Compound  Symmetry  Case  Method  Remark  Isotropic ²⁷Al hyperfine coupling a [MHz]  Axial ²⁷Al hyperfine coupling b (A∥ = a + 2b) [MHz]
theta-Al₂O₃  C2/m  (Va_Al–Ga_Al) defect complex, charge -2, spin 1/2, on the Al site with 4 O at a mean 1.77 Å and the Al site with 4 O at a mean 1.77 Å, about C1 symmetry, nucleus: Al with 6 O at 1.84 to 1.97 Å, part of the defect, 3.54 Å from the atom with the most spin  DD-PBE0 on HSE06 geometries  the isotropic part lacks core polarization  -0.29  0.45
AlN  -  Ir_Al center, charge -2, spin 1, about C3v symmetry, nucleus: Al with 4 N at 1.84 to 1.92 Å, 2.76 Å from the atom with the most spin, mean of 3 alike  r2SCAN on HSE06 geometries  the isotropic part lacks core polarization  -0.93  0.63